Computed values

According to rMGGAC, GaAl5N3As3 (P3m1, no. 156) (with the lattice vectors of GaAl5N3P3) has a calculated bandgap of 0.00 eV.

According to LDA+U, CuZnVO4 (Cmcm, no. 63) has a calculated bandgap of 2.05 eV.

According to hybrid DFT (HSE06), Hf2AlO (P63/mmc) has a calculated bandgap of 0.00 eV.

At the MS1 level, stannite Cu2CdSiTe4 (I-42m) shows a calculated bandgap of 0.70 eV.

According to N12, Au5Sn (C2/m, no. 12) has a calculated bandgap of 0.00 eV. As measured, Au5Sn (R32) has a band gap of 0 eV (a metal, no gap).

At the HISS+SOC level, Mg2GeSn (I4/mmm, no. 139) shows a calculated bandgap of 0.00 eV.

At the HSE12 level, Ga3Al2N4P (R3m, no. 160) shows a calculated bandgap of 0.00 eV.

At the DFT-PBEsol level, hafnium indium carbide MAX phase shows a calculated bandgap of 0.00 eV. Experimentally, Hf2InC (P63/mmc) has a band gap of 0 eV (211 MAX phase, a metal, no gap).

At the optB88-vdW level, HfTaMn2 (P4/mmm, no. 123) shows a calculated bandgap of 0.00 eV.

According to optB88-vdW, HfZr2TiO8 (P-42m, no. 111) has a calculated bandgap of 3.41 eV.

According to rMS-RPBEl, In4S4TeSe (Imm2, no. 44) has a calculated bandgap of 1.84 eV.

At the r2SCAN0 level, tantalum(V) oxide (Ta2O5) (Cmmm, no. 65) (initial space group Cmmm) shows a calculated bandgap of 4.69 eV. When Ta2O5 (phase not stated) is measured, the band gap is 4.0 eV (approximate).